First-principles data

orthorhombic KSrRhNbO$_6$ (Fddd), double counting: following, bands: pbesol, kelvin: 600 | PBEsol+DMFT at 600 K, paramagnetic | gap in the paramagnetic DMFT spectral function 0.0 eV | DMFT mass enhancement 1.63 | Sommerfeld constant per formula unit calculated within DMFT 27.6 mJ/(mol K²) | maximum persistent local moment μ$_{loc}$ (one Cartesian component, paramagnetic DMFT) 0.51 μ_B | largest unscreened (instantaneous) local moment along one axis within DMFT 1.37 μ_B